DFT results

r²SCAN gives Bi3Sb2S [C2/m, No. 12] a bulk modulus of 59 GPa. Stillinger-Weber (force field) predicts that CdHg5S2Se2Te2 [C2, No. 5] has a bulk modulus of 51 GPa. GGA-PBEsol predicts that potassium lanthanum hafnium oxide (KLaHf2O6) [C2/m, No. 12] has a bulk modulus of 91 GPa. MACE-MPA-0 (machine-learned potential) predicts that MnIrCoPb [Imm2] has a bulk modulus of 177 GPa. GGA-PBEsol gives Sc5Sb4S [I4/mmm, No. 139] a bulk modulus of 75 GPa. GGA-PBEsol gives intermetallic W3TaMo2Al2 [Pmm2, No. 25] a bulk modulus of 245 GPa. GGA-PBEsol gives WCo2Al [P4/mmm] a bulk modulus of 247 GPa. GGA-PBEsol gives SrH2PbO2Br2 [Cm, No. 8] a bulk modulus of 30 GPa. SevenNet-l3i5+D3(BJ) (machine-learned potential) predicts that Li2HOCl [P4mm] has a bulk modulus of 41 GPa. PET-MAD-S 1.6 (machine-learned potential) predicts that Ca2Ru2BC [P4mm, No. 99] has a bulk modulus of 38 GPa. GGA-PBEsol gives barium calcium arsenide (BaCaAs2) [P-6m2, No. 187] a bulk modulus of 43 GPa. EAM (force field) predicts that intermetallic Ni8CuAg5 [Amm2, No. 38] has a bulk modulus of 114 GPa. r²SCAN predicts that hafnium manganese boride (Hf2MnB2) [P4/mbm, No. 127] has a bulk modulus of 216 GPa. GGA-PBEsol gives Ti2TaMo6 [C2/m] a bulk modulus of 227 GPa. GGA-PBEsol predicts that intermetallic RuBiPb [Fdd2, No. 43] has a bulk modulus of 84 GPa. r²SCAN predicts that scandium oxide (Sc6O5) [C2/m, No. 12] has a bulk modulus of 166 GPa. r²SCAN predicts that intermetallic Nb3W6TaMo2 [Immm, No. 71] has a bulk modulus of 266 GPa. GGA-PBEsol gives intermetallic Y3MgZnGa [Cm, No. 8] a bulk modulus of 60 GPa. PET-OMat-S+D3(BJ) (machine-learned potential) gives Cd3Hg3SeTe5 [P3m1, No. 156] a bulk modulus of 40 GPa. GGA-PBEsol gives intermetallic VCr5Pd2 [P-4m2, No. 115] a bulk modulus of 248 GPa. r²SCAN predicts that intermetallic Sr3CaPt2Pd [R3m, No. 160] has a bulk modulus of 48 GPa. r²SCAN gives intermetallic Mn5Fe2Ni3 [P4/mmm, No. 123] (remark: doubtful: it relaxed to a cell whose proportions differ from the given one's by over 8%) a bulk modulus of 140 GPa. GGA-PBEsol gives titanium iridium phosphide (TiIrP) [P-62m, No. 189] a bulk modulus of 245 GPa. GGA-PBEsol gives Ca4Zn2N2BiSb [I4/mmm, No. 139] a bulk modulus of 68 GPa. GGA-PBEsol gives HgAsP [P3m1, No. 156] a bulk modulus of 18 GPa. GGA-PBEsol gives lanthanum uranium arsenide (LaUAs2) [P4/mmm, No. 123] a bulk modulus of 83 GPa. PET-OMat-S (machine-learned potential) gives intermetallic Ti6W3Co2Ni [Cmmm, No. 65] a bulk modulus of 171 GPa. EAM (force field) predicts that intermetallic PtCoNiCu3 [Cm, No. 8] has a bulk modulus of 166 GPa. GGA-PBEsol predicts that CaYAgAl [F-43m] has a bulk modulus of 57 GPa. r²SCAN gives intermetallic Mn4Ir3PtSn4 [P-43m, No. 215] (remark: not the ground state) a bulk modulus of 126 GPa. MACE-MPA-0 (machine-learned potential) gives K2Pb2AsSb [P3m1, No. 156] a bulk modulus of 19 GPa. PET-OMat-S (machine-learned potential) predicts that tantalum vanadium silicide (Ta3V3Si2) [R32, No. 155] has a bulk modulus of 178 GPa.